Calculated properties

At the HSE06 level, a Ge–C defect pair (Ge_Al–C_N) in wurtzite AlN (P63mc) (charge -1, spin 1/2, about Cs symmetry, nucleus: N with 3 Al at 1.86 to 1.87 Å and 1 Ge at 2.05 Å, 2.05 Å from the atom with the most spin) (remark: this charge is never the stable one) shows a ¹⁴N principal hyperfine coupling constant (smallest in magnitude) of 58.9 MHz, a ¹⁴N HFC principal value Aii (second largest in magnitude) of 59.2 MHz, a largest-magnitude principal value of the ¹⁴N hyperfine tensor of 75.0 MHz and a core-polarization contribution to the ¹⁴N isotropic hyperfine coupling constant of -4.23 MHz.